| formula | symmetry | system | method | remark | result |
|---|---|---|---|---|---|
| MgAuZn2 | I4/mmm, No. 139 | (100) slab, 6.0 Å thin film | HSE06 | doubtful | density of states within about 0.2 eV of the Fermi level 0.354 states/eV per atom |
| SrAl2TiO6 | C2/c | - | LDA | doubtful: it includes the strain energy of another functional's geometry | energy of formation -3.32 eV/atom |
| CdHg2SSe2 | Cmc2_1, No. 36 | (100) slab, 6.4 Å thin film | PBEsol | - | surface energy 0.20 J/m2 |
| YNp3H8 | Pm-3m | - | MACE-MPA-0 (machine-learned potential) | - | energy of formation -0.33 eV/atom |
| ordered Cu5Hg2Al0.5Ga0.5 | Cmmm, No. 65 | - | WC | - | density of states within about 0.4 eV of the Fermi level 0.238 states/eV per atom |
| LiSr2Fe2N3 | C2/c, No. 15 | indium-for-iron substitution, 1 of 8 replaced | HSE06 | - | substitution energy 2.74 eV |
| Cu2Bi5O12 | C2/m | neutral Bi vacancy (site 2 of 3), 38-atom cell, from the pure elements | PBEsol | doubtful | defect formation energy 4.71 eV |
| Ni2As | Fm-3m, No. 225 | (111) slab, 6.2 Å thin film | PBEsol | - | surface energy 0.62 J/m2 |